At the DFT (PBEsol) level, V4Mo3Ir (P4/mmm) (remark: doubtful: two programs disagree under PBEsol) shows a refractive index at 589 nm of 3.204, an imaginary part of the refractive index at 589 nm of 3.845 and an imaginary part of the refractive index at 193 nm of 2.545.
At the DFT (PBEsol) level, TiAg6Al (Pmm2) (remark: doubtful) shows a refractive index at 589 nm of 3.613 and a refractive index at 193 nm of 1.096.
According to DFT (r2SCAN), ScTiRu6B (P4_2/mmc) (remark: doubtful: two programs disagree under PBEsol) has a refractive index at 589 nm of 4.111.
According to DFT (r2SCAN), Ni4Rh5Zn (P4/mmm) (remark: doubtful: two programs disagree under PBEsol) has a refractive index at 589 nm of 2.189, an imaginary part of the refractive index at 589 nm of 4.734 and an imaginary part of the refractive index at 193 nm of 1.834.